DFT results

ZnCdS2 (space group P3m1), [1-100] axis strained uniaxially by +0.75% | DFT-PBE | directionally averaged hole effective mass (harmonic mean): 0.417 m_0 | total energy per atom referenced to zero strain: 0.170 meV/atom | uniaxial normal stress (compression negative): 0.452 GPa
Ga7InTe3Se5 (space group P3m1) | PBE+D3(BJ) (remark: doubtful: the gap is so narrow that the bands may be inverted) | directionally averaged hole effective mass (harmonic mean): 0.108 m_0
MoW3Se8 (space group P-6m2), uniaxial [11-20] strain of +3%, laterally clamped | DFT (LDA) | directionally averaged hole effective mass (harmonic mean): 0.879 m_0
Ga2In3P5 (space group I-4m2), [100] axis strained uniaxially by +2.4% | DFT-PBE | directionally averaged hole effective mass (harmonic mean): 0.143 m_0 | total energy per atom referenced to zero strain: 3.963 meV/atom | uniaxial normal stress (compression negative): 2.215 GPa
Al2InAs2Sb (space group Imm2), uniaxial [001] strain of -3%, laterally clamped | DFT-PBEsol | directionally averaged hole effective mass (harmonic mean): 0.142 m_0
tetragonal TiPbO3, biaxial ε_∥ = -1.2%, (110) plane | vdW-DF-cx | directionally averaged hole effective mass (harmonic mean): 0.558 m_0
CdZnP2S6 (space group C2) | PBE+D3(BJ) (remark: doubtful) | directionally averaged hole effective mass (harmonic mean): 0.840 m_0
ZnSiN2 (space group R-3m), +3.6% shear strain between [0001] and [11-20] | DFT-r2SCAN | directionally averaged hole effective mass (harmonic mean): 0.654 m_0 | total energy per atom referenced to zero strain: 2.392 meV/atom | tangential stress: 2.482 GPa
ZnCdSn2O4 (space group Cm) | DFT-PBEsol | directionally averaged hole effective mass (harmonic mean): 0.943 m_0
Ti2SrBaO6 (space group P4/mmm), biaxial ε_∥ = -1%, (110) plane | GLLB-SC (remark: doubtful) | directionally averaged hole effective mass (harmonic mean): 1.463 m_0
AlGaInP3 (space group Cm), [010] axis strained uniaxially by -1.5% | DFT-PBE | directionally averaged hole effective mass (harmonic mean): 0.247 m_0 | total energy per atom referenced to zero strain: 1.825 meV/atom | uniaxial normal stress (compression negative): -1.711 GPa
MoSSe (space group Cm), biaxial ε_∥ = -2.4%, (100) plane | PBE+D3(BJ) | directionally averaged hole effective mass (harmonic mean): 1.003 m_0 | total energy per atom referenced to zero strain: 17.93 meV/atom | average in-plane stress (tensile positive): -6.538 GPa
AlInCu2O4 (space group C2/m) | DFT-PBE (remark: doubtful) | directionally averaged hole effective mass (harmonic mean): 3.385 m_0
AlGa3In2N6 (space group Cm) | DFT (LDA) | directionally averaged hole effective mass (harmonic mean): 0.357 m_0
Cs4CaPb3Br12 (space group Im-3m) | LAK | directionally averaged hole effective mass (harmonic mean): 0.338 m_0
Ge2CO6 (space group C222) | r2SCAN+D3(BJ) (remark: doubtful) | directionally averaged hole effective mass (harmonic mean): 3.342 m_0
LaMg4NaAs4 (space group P2/m) | DFT-r2SCAN | directionally averaged hole effective mass (harmonic mean): 0.321 m_0
TaScBa2O6 (space group Pmm2), [100] axis strained uniaxially by -3% | DFT-r2SCAN (remark: doubtful) | directionally averaged hole effective mass (harmonic mean): 1.674 m_0
Zr2ScKO6 (space group Amm2) | TPSS | directionally averaged hole effective mass (harmonic mean): 1.803 m_0
TiZr3O8 (space group P4/mmm) | DFT-PBE | directionally averaged hole effective mass (harmonic mean): 0.642 m_0
ZrTiCo2Bi2 (space group P-4m2) | DFT (LDA) | directionally averaged hole effective mass (harmonic mean): 1.213 m_0 | VRH shear modulus G: 61.73 GPa | Young's modulus E in the Hill approximation: 162.1 GPa | elastic stiffness c11: 228.2 GPa | elastic stiffness c12: 122.9 GPa
Ga3P2As (space group P3m1), biaxial ε_∥ = +0.8%, (0001) plane | DFT-PBEsol | directionally averaged hole effective mass (harmonic mean): 0.163 m_0 | total energy per atom referenced to zero strain: 1.408 meV/atom | average in-plane stress (tensile positive): 1.449 GPa
Hg6CdCaS8 (space group P-42m), 4 GPa | GLLB-SC | directionally averaged hole effective mass (harmonic mean): 0.293 m_0
AlN (space group P6_3/mmc) | DFT (LDA) | directionally averaged hole effective mass (harmonic mean): 1.872 m_0